DFT results

compound  space group  case  experiment  method  remark  result
Hg2 S4 Se1 Zn3  I-4m2, #119  neutral zinc self-interstitial, simulation box of 30 atoms  -  B1WC  -  computed widest band gap in the vicinity of the Fermi level 1.024 eV; computed energy gap between occupied and unoccupied states 1.024 eV
dolomite-type SrMgC2O6  -  germanium substitutional on carbon, site fraction 1/8  -  evGW0@PBEsol  -  computed widest band gap in the vicinity of the Fermi level 7.330 eV; computed energy gap between occupied and unoccupied states 7.330 eV
RuTlF6  R-3  Pd substituting for Ru, 1 in 4  -  DFT-LDA  -  computed widest band gap in the vicinity of the Fermi level 0.210 eV; computed energy gap between occupied and unoccupied states 0.000 eV
RaSr3S4  Cmmm  -  -  GGA-PBEsol  -  computed widest band gap in the vicinity of the Fermi level 2.180 eV; computed energy gap between occupied and unoccupied states 2.180 eV
Cd4 Mg1 S5  I-4, #82  -  -  LC-ωPBE  -  computed widest band gap in the vicinity of the Fermi level 7.396 eV; computed energy gap between occupied and unoccupied states 7.396 eV
Se5 Ti1  Cmcm, #63  -  -  r²SCAN0  doubtful: the k-mesh, or the interpolation on it, may be too coarse  computed widest band gap in the vicinity of the Fermi level 0.423 eV; computed energy gap between occupied and unoccupied states 0.423 eV
iron(II) pyrophosphate  C2/m, #12  germanium substitutional on phosphorus, site fraction 1/6  -  r²SCAN+rVV10  doubtful: the cells may differ in a second way, such as a distortion that only some of them made, so their differences needn't come from the stated change  computed widest band gap in the vicinity of the Fermi level 0.957 eV; computed energy gap between occupied and unoccupied states 0.000 eV
IrAlF6  R-3  neutral Ir vacancy, 32-atom cell  -  B1WC  -  computed widest band gap in the vicinity of the Fermi level 1.943 eV; computed energy gap between occupied and unoccupied states 1.943 eV; total magnetization of the cell 3 Bohr magnetons; maximum atom-resolved spin moment 0.703 Bohr magnetons
orthorhombic perovskite calcium hafnium sulfide  -  zirconium substitutional on hafnium, site fraction 1/8  -  HSE  -  computed widest band gap in the vicinity of the Fermi level 2.273 eV; computed energy gap between occupied and unoccupied states 2.273 eV
24R-SiC  R3m  -  band gap = 2.73 eV (24R, indirect, exciton energy gap (exciton binding energy not added), low temperature, optical absorption and luminescence)  DD-r²SCANH  -  computed widest band gap in the vicinity of the Fermi level 2.976 eV; computed energy gap between occupied and unoccupied states 2.976 eV
Cs3Bi2Br9  P-3m1  I substituting for Br (next to 1 Bi), 1 in 18  Cs3Bi2Br9 (P-3m1): band gap = 2.54 eV (undoped)  HSE  doubtful: the cells may differ in a second way, such as a distortion that only some of them made, so their differences needn't come from the stated change  computed widest band gap in the vicinity of the Fermi level 3.220 eV; computed energy gap between occupied and unoccupied states 3.220 eV
rhombohedral potassium niobium oxide  R3m, #160  -  -  HSE  -  computed widest band gap in the vicinity of the Fermi level 3.529 eV; computed energy gap between occupied and unoccupied states 3.529 eV
Fr1 Rb3 Te2  P-4m2, #115  neutral rubidium vacancy (site 3 of 3), simulation box of 24 atoms  -  DD-RSH-CAM  -  computed widest band gap in the vicinity of the Fermi level 2.202 eV; total magnetization of the cell 1 Bohr magnetons; maximum atom-resolved spin moment 0.158 Bohr magnetons
In7 Te10  R32, #155  germanium substitutional on indium (site 3 of 3), site fraction 1/14  -  HSE  -  computed widest band gap in the vicinity of the Fermi level 0.515 eV; computed energy gap between occupied and unoccupied states 0.311 eV; total magnetization of the cell 1 Bohr magnetons; maximum atom-resolved spin moment 0.132 Bohr magnetons
In2GaP3  Pmn21  -  -  TASK  -  computed widest band gap in the vicinity of the Fermi level 1.937 eV; computed energy gap between occupied and unoccupied states 1.937 eV
sodium lanthanum titanate  R3, #146  neutral titanium vacancy (site 1 of 2), simulation box of 40 atoms  -  HSE  -  computed widest band gap in the vicinity of the Fermi level 1.769 eV; computed energy gap between occupied and unoccupied states 0.000 eV; total magnetization of the cell 4 Bohr magnetons; maximum atom-resolved spin moment 0.762 Bohr magnetons